| Compound | Symmetry | Functional | low-frequency dielectric constant |
|---|---|---|---|
| fergusonite yttrium niobate | C2/c | PBEsol | 20.6 |